Calculated properties

Crystal	Case	Functional	Average anion displacement relative to the cations [Å]	Average dynamical charge per anion along the switching path [e]
Y- and P-codoped o-HfO2 (Pca2₁), Y at 3.12% and P at 3.12% of the cation sublattice	stress-free, single Hf30YPO64 special quasirandom structure, collective polarization reversal through the Pbcm intermediate with oxygen crossing the cation planes	r2SCAN+rVV10	0.750	-2.06
La- and Nb-codoped o-HfO2 (Pca2₁), La at 6.25% and Nb at 6.25% of the cation sublattice	biaxially strained (-2%) (001) film, single Hf28La2Nb2O64 SQS, coherent polarization reversal, O-crossing path through Pbcm (cation planes traversed)	r2SCAN+rVV10	0.700	-1.97
polar orthorhombic (Pca21) Hf0.5Zr0.5O2 with Al on 3.12% of the cation sites and H on 1.56% of the anion sites	stress-free, one quasi-random Zr16Hf15AlO63H cell, uniform polarization reversal with the polar and spacer layers swapping roles	r2SCAN+rVV10	0.549	-1.95
ZrO2:Ce (Pca2₁, Ce on 12.5% of cation sites)	biaxially strained (-2%) (111) film, single Zr28Ce4O64 SQS, coherent polarization reversal, O-crossing path through Pbcm (cation planes traversed)	r2SCAN+rVV10	0.727	-2.03
polar orthorhombic (Pca21) HfO2 with Ba on 3.12% of the cation sites and Mo on 3.12% of the cation sites	stress-free, one quasi-random Hf30BaMoO64 cell, uniform polarization reversal with the polar and spacer layers swapping roles	r2SCAN+rVV10	0.570	-1.95
Ga- and P-codoped o-Hf0.5Zr0.5O2 (Pca2₁), Ga at 3.12% and P at 3.12% of the cation sublattice	stress-free, single Hf15Zr15GaPO64 special quasirandom structure, collective polarization reversal through the Pbcm intermediate with oxygen crossing the cation planes	r2SCAN+rVV10	0.787	-2.05
lanthanum-doped ZrO2 in the polar Pca2_1 phase, La on 6.25% of cation sites with compensating V_O on 1.56% of O sites	(111) film with εxx = εyy = -1% in the film plane, one Zr30La2O63 SQS supercell, homogeneous reversal, former spacer layers carrying the polarization afterwards and former polar layers acting as spacers	r2SCAN+rVV10	0.522	-1.97
Y/H co-substituted polar orthorhombic Hf0.5Zr0.5O2, Y at 3.12% of the cation sublattice and H at 1.56% of the anion sublattice	stress-free, single Zr16Hf15YO63H special quasirandom structure, collective polarization reversal through the Pbcm intermediate with oxygen crossing the cation planes	r2SCAN+rVV10	0.702	-1.99
wurtzite AlN with silicon substituted on 6.25% of cation sites and a compensating cation-vacancy concentration of 2.08% of cation sites	biaxially strained (+1%) (0001) film, single Al44Si3N48 SQS, coherent polarization reversal through the layered hexagonal phase	r2SCAN+rVV10	1.147	-3.00
neodymium-doped ZrO2 in the polar Pca2_1 phase, Nd on 6.25% of cation sites with compensating V_O on 1.56% of O sites	(001) film with εxx = εyy = 0% in the film plane, one Zr30Nd2O63 SQS supercell, homogeneous reversal, former spacer layers carrying the polarization afterwards and former polar layers acting as spacers	r2SCAN+rVV10	0.515	-1.97
polar orthorhombic (Pca21) Hf0.5Zr0.5O2 with Y on 12.5% of the cation sites and W on 6.25% of the cation sites	stress-free, one quasi-random Hf13Zr13Y4W2O64 cell, uniform polarization reversal with the polar and spacer layers swapping roles	r2SCAN+rVV10	0.519	-1.95